## Ni$_{9}$Be$_{3}$Si$_{4}$ (P4/mmm)
r²SCAN, with faces that a learned potential relaxed and DFT didn't results
formation energy of a 5 nm nanoparticle from MLIP-relaxed slabs (no DFT relaxation): -0.320 eV per atom

## Ba$_{3}$CdFe$_{4}$(SO$_{4}$)$_{8}$ (P1)
r²SCAN+U results
remark: the magnetic order is undecided
magnetization M: 0.17 μ_B/atom

## LaWN$_{3}$ (Pna2$_{1}$)
HSE06 results
magnetization M: 0.00 μ_B/atom

## Lu2SnO (Cmcm), (001) surface
r²SCAN results
work function Φ: 3.70 eV

## WTeSe (P6$_{3}$mc)
the study of doping limits (r²SCAN+rVV10, against HSE06's band edges) results
p-type doping limit relative to the valence band maximum: -1.37 eV
n-type dopability limit below the conduction-band minimum (CBM): -0.80 eV

## YNi2Cu3 (P6/mmm)
r²SCAN results
atomic volume: 13.9 A^3/atom

## PbV$_{2}$O$_{7}$ (Pa-3)
r²SCAN+U results
mass density: 3.88 g/cm³

## NaLiTlMgSbSe$_{4}$ (R3m), (11-20) slab
r²SCAN results
remark: perhaps lowered by a distortion
γ$_{surf}$: 0.36 J m⁻²

## TlVO$_{3}$ (Pbcm)
HSE06 results
calculated direct band gap: 4.08 eV
calculated E$_{g}$^SOC: 3.99 eV

## Zr$_{4}$MoGe$_{3}$ (I4/mcm), (112) slab
LDA results
γ$_{surf}$: 2.19 J m⁻²

## Ge$_{39}$TcTe$_{8}$Se$_{32}$ (P1)
r²SCAN results
atomic volume: 25.1 A^3/atom

## SnSb$_{2}$Te (R3m)
r²SCAN+rVV10 results
elongation ratio of the Wulff shape: 1

## PbBi$_{2}$O$_{4}$ (P2)
optB86b-vdW results
mass density: 8.97 g/cm³
formation energy with respect to competing phases: 39 meV per atom

## FeNi$_{24}$Ga$_{4}$Si$_{3}$ (Pm-3m), (110) slab
r²SCAN results
γ$_{surf}$: 2.32 J m⁻²

## BiSbO$_{2}$S (P2$_{1}$/m)
r²SCAN+D4 results
heat of formation: -1.08 eV per atom

## TeS (P3$_{2}$21), (10-10) slab
r²SCAN+rVV10 results
γ$_{surf}$: 0.20 J m⁻²

## Ca$_{3}$Hf$_{2}$O$_{7}$ (Cmc2$_{1}$)
r²SCAN results
atomic volume: 13.3 A^3/atom

## In$_{2}$SiB$_{6}$O$_{12}$ (R-3), (0001) slab
DD-RSH-CAM, as a correction to r²SCAN results
electron affinity χ calculated with DD-RSH-CAM: 0.91 eV

## Zr$_{2}$GaN (P6$_{3}$/mmc), (10-10) slab
r²SCAN results
*CO adsorption energy ΔE from r2SCAN: -1.79 eV

## TiV7O16 (Pm)
r²SCAN results
magnetization M: 0.29 μ_B/atom

## Hf6Ag2Hg4N3 (C2/m), (001) surface, slab: large
RPBE results
E$_{ads}$(O) from RPBE: 1.69 eV

## YCo$_{3}$GeB (P6/mmm)
r²SCAN results
remark: the magnetic order is undecided
maximum local magnetic moment: 0.26 Bohr magnetons
magnetic polarization J: 0.00 T
magnitude of the spin polarisation of the Fermi-level density of states: 0.00 %
lowest energy among non-FM spin configurations, referenced to FM: -3 meV per magnetic atom

## NbRuB$_{2}$ (Pnma)
r²SCAN results
heat of formation: -0.56 eV per atom

## Mo$_{3}$Au$_{2}$N$_{2}$ (P6$_{3}$/mmc), (0001) slab
the study of adsorption in HSE06 (starting from r²SCAN's structures) results
adsorption energy E$_{ads}$ of CO calculated with the HSE06 hybrid functional: -0.44 eV

## Ba3Al12S20 (Pmn21), (100) surface
r²SCAN results
γ$_{surf}$: 0.61 J m⁻²

## LiNi16IrO18 (P312)
r²SCAN+U results
heat of formation: -1.22 eV per atom

## YWN$_{3}$ (Pnma), O-on-N substitution
the study of a defect in HSE06 (with r²SCAN's lattice and size correction) results
E$_{C}$ − E$_{D}$ for O (HSE06): 0.71 eV
HSE06 defect acceptor level above the VBM: 3.09 eV
HSE06 energy separation between the deepest defect level and the nearest band edge: 0.71 eV

## Cu2ZnGeO4 (P2/c), (001) surface
r²SCAN results
γ$_{surf}$: 0.75 J m⁻²

## BaCd$_{4}$Al$_{12}$Te$_{3}$Se$_{6}$S$_{12}$ (Fmm2)
r²SCAN results
magnetization M: 0.00 μ_B/atom

## Cu2Al2Si5Se6S4 (C2)
HSE06 results
calculated direct band gap: 2.35 eV
calculated E$_{g}$^SOC: 2.33 eV

## Na$_{5}$WSbSe$_{8}$ (C2)
r²SCAN+rVV10 results
magnetization M: 0.00 μ_B/atom

## FeCrO(PO$_{4}$) (Pnnm)
r²SCAN+U results
mass density: 3.72 g/cm³
formation energy with respect to competing phases: 52 meV per atom